DFT results

| formula | symmetry | system | functional | result |
|---|---|---|---|---|
| orthorhombic IrRh2In3 | No. 65 | (010) surface, 6.6 Å film | PBEsol | electron work function 4.7 eV |
| rhombohedral InAl3P3Sb | No. 160 | (11-20) surface, 10.1 Å film | LDA | computed minimum vertical band gap 0.908 eV |
| orthorhombic LaNiGe2 | No. 62 | - | vdW-DF3-opt2 | computed band-gap energy 0.0 eV |
| GeAs2Te4 | R-3m | sheet, 2 layers | r²SCAN | CBM effective mass 0.05 mₑ |